[PBEsol (partly with r2SCAN force constants) + T-matrix and Boltzmann transport] carbon [Fd-3m, no. 227], Cr_i defect, electrically neutral, 1x10^20 defects/cc (remark: the same calculation in r2SCAN missed its lab check; from a small supercell, whose images affect the defect strongly; rough, as a distortion around the defect is nearly unstable): mean defect scattering rate of 4 THz phonons = 1000 ns⁻¹, mean defect scattering rate of 6 THz phonons = 160 ns⁻¹, mean defect scattering rate of 8 THz phonons = 300 ns⁻¹, mean defect scattering rate of 12 THz phonons = 320 ns⁻¹, mean defect scattering rate of 16 THz phonons = 230 ns⁻¹, mean defect scattering rate of 24 THz phonons = 200 ns⁻¹
[HSE06 (partly with r2SCAN force constants) + T-matrix and Boltzmann transport] wurtzite GaN [P63mc], Se on N's site, charge +1, no free-carrier scattering, 1e20 defects/cm³ (remark: the same calculation in r2SCAN missed its lab check on dopants that give free carriers; the defect's scattering is probably a little low): mean defect scattering rate of 1 THz phonons = 0.071 ns⁻¹, mean defect scattering rate of 1.5 THz phonons = 0.46 ns⁻¹, mean defect scattering rate of 2 THz phonons = 2.1 ns⁻¹, mean defect scattering rate of 3 THz phonons = 66 ns⁻¹, mean defect scattering rate of 4 THz phonons = 82 ns⁻¹, mean defect scattering rate of 6 THz phonons = 56 ns⁻¹
[HSE06 (partly with r2SCAN force constants) + T-matrix and Boltzmann transport] rutile germania [P4_2/mnm, no. 136], Sb_Ge defect, N_defect = 1e20 cm^-3, charge state +1, free-carrier scattering omitted (remark: the same calculation in r2SCAN missed its lab check on dopants that give free carriers; the defect's scattering is probably a little low): mean defect scattering rate of 1.5 THz phonons = 0.13 ns⁻¹, mean defect scattering rate of 2 THz phonons = 0.41 ns⁻¹, mean defect scattering rate of 3 THz phonons = 2.5 ns⁻¹, mean defect scattering rate of 4 THz phonons = 22 ns⁻¹, mean defect scattering rate of 6 THz phonons = 27 ns⁻¹, mean defect scattering rate of 8 THz phonons = 22 ns⁻¹
[PBEsol (partly with r2SCAN force constants) + T-matrix and Boltzmann transport] 3C-SiC [F-43m], Li on C's site, charge +3, Li relaxed off the site, like an interstitial beside a vacancy, no free-carrier scattering, 1e20 defects/cm³ (remark: the same calculation in r2SCAN missed its lab check on dopants that give free carriers; the defect's scattering is probably a little low; from a small supercell, whose images affect the defect strongly): mean defect scattering rate of 2 THz phonons = 0.56 ns⁻¹, mean defect scattering rate of 3 THz phonons = 4.4 ns⁻¹, mean defect scattering rate of 4 THz phonons = 33 ns⁻¹, mean defect scattering rate of 6 THz phonons = 220 ns⁻¹, mean defect scattering rate of 8 THz phonons = 140 ns⁻¹, mean defect scattering rate of 12 THz phonons = 120 ns⁻¹
[PBEsol (partly with r2SCAN force constants) + T-matrix and Boltzmann transport] cubic gallium phosphide, F_P defect, 1E20 defects/cm3 of charge +2, F relaxes away from the ideal site, phonon scattering by carriers not included (remark: the same calculation in r2SCAN missed its lab check on dopants that give free carriers; the defect's scattering is probably a little low): mean defect scattering rate of 0.5 THz phonons = 0.098 ns⁻¹, mean defect scattering rate of 1 THz phonons = 2.1 ns⁻¹, mean defect scattering rate of 1.5 THz phonons = 21 ns⁻¹, mean defect scattering rate of 2 THz phonons = 97 ns⁻¹, mean defect scattering rate of 3 THz phonons = 72 ns⁻¹
[r2SCAN + T-matrix and Boltzmann transport] α-gallium(III) oxide, Si_Ga defect, N_defect = 1e20 cm^-3, charge state +1, free-carrier scattering omitted (remark: this method missed its lab check on dopants that give free carriers; the defect's scattering is probably a little low): mean defect scattering rate of 1.5 THz phonons = 0.44 ns⁻¹, mean defect scattering rate of 2 THz phonons = 1.9 ns⁻¹, mean defect scattering rate of 3 THz phonons = 22 ns⁻¹, mean defect scattering rate of 4 THz phonons = 55 ns⁻¹, mean defect scattering rate of 6 THz phonons = 54 ns⁻¹, mean defect scattering rate of 8 THz phonons = 81 ns⁻¹
[HSE06 (partly with r2SCAN force constants) + T-matrix and Boltzmann transport] cubic indium(III) oxide, Mg_In defect, In position of site symmetry C2, defect charge -1, defect density 1E20/cm³, electron-phonon scattering not included (remark: the same calculation in r2SCAN missed its lab check on dopants that give free carriers; the defect's scattering is probably a little low): mean defect scattering rate of 0.5 THz phonons = 0.012 ns⁻¹, mean defect scattering rate of 1 THz phonons = 0.18 ns⁻¹, mean defect scattering rate of 1.5 THz phonons = 0.83 ns⁻¹, mean defect scattering rate of 2 THz phonons = 2.5 ns⁻¹, mean defect scattering rate of 3 THz phonons = 13 ns⁻¹, mean defect scattering rate of 4 THz phonons = 44 ns⁻¹
[PBEsol (partly with r2SCAN force constants) + T-matrix and Boltzmann transport] indium gallium zinc oxide [R3m, no. 160], Fe_Ga defect, ordered structure, neutral charge state, 5 unpaired electrons, defect concentration 1×10²⁰ cm⁻³ (remark: the same calculation in r2SCAN missed its lab check; leaves out scattering by the defect's spin or reorientation; the real, disordered material conducts heat much less well): mean defect scattering rate of 0.5 THz phonons = 0.0012 ns⁻¹, mean defect scattering rate of 1 THz phonons = 0.018 ns⁻¹, mean defect scattering rate of 1.5 THz phonons = 0.083 ns⁻¹, mean defect scattering rate of 2 THz phonons = 0.28 ns⁻¹, mean defect scattering rate of 3 THz phonons = 1.9 ns⁻¹, mean defect scattering rate of 4 THz phonons = 3.5 ns⁻¹
[PBEsol (partly with r2SCAN force constants) + T-matrix and Boltzmann transport] c-silicon, Co_Si defect, neutral charge state, 1 unpaired electron, defect concentration 1 × 10²⁰ cm⁻³ (remark: the same calculation in r2SCAN missed its lab check; leaves out scattering by the defect's spin or reorientation; rough, as its electronic state depends on the k-points): mean defect scattering rate of 1 THz phonons = 8.2 ns⁻¹, mean defect scattering rate of 1.5 THz phonons = 310 ns⁻¹, mean defect scattering rate of 2 THz phonons = 250 ns⁻¹, mean defect scattering rate of 3 THz phonons = 150 ns⁻¹, mean defect scattering rate of 4 THz phonons = 110 ns⁻¹, mean defect scattering rate of 6 THz phonons = 100 ns⁻¹
[HSE06 (partly with r2SCAN force constants) + T-matrix and Boltzmann transport] zinc-blende GeSi, Ge vacancy, ordered cell, defect charge +2, defect density 1e20 cm⁻³, scattering by free carriers not included (remark: the same calculation in r2SCAN missed its lab check on dopants that give free carriers; from a small supercell, whose images affect the defect strongly; the real, disordered material conducts heat much less well; a lower structure may have been missed; this charge state may not be the stable one; rough, as an atom is too loosely held to be harmonic): mean defect scattering rate of 0.5 THz phonons = 0.43 ns⁻¹, mean defect scattering rate of 1 THz phonons = 16 ns⁻¹, mean defect scattering rate of 1.5 THz phonons = 650 ns⁻¹, mean defect scattering rate of 2 THz phonons = 99 ns⁻¹, mean defect scattering rate of 3 THz phonons = 100 ns⁻¹, mean defect scattering rate of 4 THz phonons = 120 ns⁻¹
[r2SCAN + T-matrix and Boltzmann transport] zinc-blende aluminum phosphide [F-43m, no. 216], P vacancy, N_defect = 1e20 cm^-3, charge state +3, free-carrier scattering omitted (remark: this method missed its lab check on dopants that give free carriers; the defect's scattering is probably a little low; a lower structure may have been missed; this charge state may not be the stable one): mean defect scattering rate of 1 THz phonons = 0.80 ns⁻¹, mean defect scattering rate of 1.5 THz phonons = 4.6 ns⁻¹, mean defect scattering rate of 2 THz phonons = 17 ns⁻¹, mean defect scattering rate of 3 THz phonons = 130 ns⁻¹, mean defect scattering rate of 4 THz phonons = 190 ns⁻¹, mean defect scattering rate of 6 THz phonons = 140 ns⁻¹
[r2SCAN + T-matrix and Boltzmann transport] alpha-Al2O3 [R-3c], Be on Al's site, charge -1, Be relaxed off the site, no free-carrier scattering, 1e20 defects/cm³ (remark: this method missed its lab check on dopants that give free carriers; the defect's scattering is probably a little low): mean defect scattering rate of 2 THz phonons = 0.23 ns⁻¹, mean defect scattering rate of 3 THz phonons = 1.2 ns⁻¹, mean defect scattering rate of 4 THz phonons = 4.1 ns⁻¹, mean defect scattering rate of 6 THz phonons = 46 ns⁻¹, mean defect scattering rate of 8 THz phonons = 64 ns⁻¹, mean defect scattering rate of 12 THz phonons = 90 ns⁻¹
[PBEsol (partly with r2SCAN force constants) + T-matrix and Boltzmann transport] cubic BAs [F-43m], interstitial Cr, neutral, 1e20 defects/cm³ (remark: the same calculation in r2SCAN missed its lab check; from a small supercell, whose images affect the defect strongly): mean defect scattering rate of 1.5 THz phonons = 0.47 ns⁻¹, mean defect scattering rate of 2 THz phonons = 1.8 ns⁻¹, mean defect scattering rate of 3 THz phonons = 26 ns⁻¹, mean defect scattering rate of 4 THz phonons = 160 ns⁻¹, mean defect scattering rate of 6 THz phonons = 120 ns⁻¹, mean defect scattering rate of 8 THz phonons = 68 ns⁻¹
[PBEsol (partly with r2SCAN force constants) + T-matrix and Boltzmann transport] aluminum antimonide [F-43m, no. 216], N_Sb defect, electrically neutral, 1x10^20 defects/cc (remark: the same calculation in r2SCAN missed its lab check): mean defect scattering rate of 0.5 THz phonons = 0.076 ns⁻¹, mean defect scattering rate of 1 THz phonons = 1.8 ns⁻¹, mean defect scattering rate of 1.5 THz phonons = 22 ns⁻¹, mean defect scattering rate of 2 THz phonons = 100 ns⁻¹, mean defect scattering rate of 3 THz phonons = 210 ns⁻¹
[r2SCAN + T-matrix and Boltzmann transport] zinc-blende boron phosphide, Si_i defect, electrically neutral, 1x10^20 defects/cc (remark: this method missed its lab check): mean defect scattering rate of 1.5 THz phonons = 0.14 ns⁻¹, mean defect scattering rate of 2 THz phonons = 0.50 ns⁻¹, mean defect scattering rate of 3 THz phonons = 3.7 ns⁻¹, mean defect scattering rate of 4 THz phonons = 35 ns⁻¹, mean defect scattering rate of 6 THz phonons = 170 ns⁻¹, mean defect scattering rate of 8 THz phonons = 160 ns⁻¹
[PBEsol (partly with r2SCAN force constants) + T-matrix and Boltzmann transport] B1 magnesium oxide, Ag_Mg defect, N_defect = 1e20 cm^-3, charge state -1, free-carrier scattering omitted (remark: the same calculation in r2SCAN missed its lab check on dopants that give free carriers; the defect's scattering is probably a little low): mean defect scattering rate of 2 THz phonons = 4.0 ns⁻¹, mean defect scattering rate of 3 THz phonons = 430 ns⁻¹, mean defect scattering rate of 4 THz phonons = 64 ns⁻¹, mean defect scattering rate of 6 THz phonons = 40 ns⁻¹, mean defect scattering rate of 8 THz phonons = 94 ns⁻¹, mean defect scattering rate of 12 THz phonons = 170 ns⁻¹